DFT results

Within DFT-LDA, the (1 1 0) face of Sn4Ni3 in C2/m, No. 12 (thickness t = 3.9 Å) (remark: doubtful: it includes the strain energy of another functional's geometry) is found to have a γ_surf of 1.34 J/m^2.

Within r2SCAN meta-GGA, neutral antisite silicon on the cobalt sublattice (Si_Co) in NiCoHfSi2 in I-4m2, No. 119 (cell size N_atoms = 25) (remark: doubtful) is found to have a net magnetic moment of the simulation cell (spin only) of 4.473 Bohr magnetons.

Within GGA-PBE, ordered YSc0.5Al1.5N3 in C2/m, No. 12 (remark: doubtful) is found to have an average electron effective mass of 0.35 m_e.

Within optB86b-vdW, a 2D sheet of ordered Sn0.5Ge0.5Se2 in P2/m, No. 10 (4 layers thick) is found to have a near-Fermi-level density of states (DOS, window half-width ≈ 0.2 eV) of 0.130 states/eV per atom.

Within MACE-MPA-0 (machine-learned potential), the (11-20) surface of InBAs2 in R3m (5.7 Å film) is found to have a γ_surf of 0.06 J/m^2.

Within PBE+D3(BJ), a 2D sheet of 3R-GaSe (2 layers thick) is found to have a hole conductivity effective mass (directional harmonic mean) of 2.063 m_e.

Within MACE-MPA-0 (machine-learned potential), selenium substituting for antimony (Se_Sb) in CuPt-ordered InAs0.5Sb0.5 in R3m, No. 160 (1 out of 7) is found to have a ΔE_sub of -0.66 eV.

Nitrogen substituting for carbon (N_C) (site 3 of 5) in ordered Sn0.2Si0.8C in R3m, No. 160 (20% N doping) was studied in GGA-PBE, where its unit-cell parameter a equals 3.212 angstrom, its c-axis length equals 38.79 angstrom, its mean distance between the dopant and its 4 nearest neighbours equals 1.917 angstrom and its relative variation of the volume per atom equals -0.485 %.

Bismuth substituting for tellurium (Bi_Te) in SnPbSTe in R3m, No. 160 (1 out of 7) was studied in SevenNet-l3i5 (machine-learned potential), where its ΔE_sub equals 0.98 eV.

Within r2SCAN meta-GGA, Al4W in P1, No. 1 (remark: doubtful) is found to have a near-Fermi-level density of states (DOS, window half-width ≈ 0.4 eV) of 0.262 states/eV per atom.

The (0 1 0) face of AlIn2PSb2 in Cm, No. 8 (thickness t = 8.8 Å) was studied in HSE06 hybrid DFT, where its calculated direct band gap equals 1.774 eV.

Within MACE-MPA-0 (machine-learned potential), ordered In0.5Ga0.25Al0.25Sb in P1, No. 1 is found to have a volume per atom of 32.9 Å3/atom.

Within GGA-PBEsol, germanium substituting for arsenic (Ge_As) in HgK4PAs in R3m, No. 160 (1 out of 4) is found to have a unit-cell parameter a of 5.654 angstrom, a c-axis length of 27.39 angstrom, a mean dopant–nearest-neighbour distance of 2.499 angstrom and a relative variation of the volume per atom of 0.872 %.

Within GGA-PBEsol, Na2ZnGeO4 in C2221 is found to have a formation energy per atom of -1.75 eV/atom.

Within GGA-PBE, the (1 0 0) face of t-ZrO2 (thickness t = 5.4 Å) is found to have an IP of 4.95 eV.

Within GGA-PBEsol, CoMn2O3 in Immm, No. 71 is found to have a formation energy per atom of -1.04 eV/atom.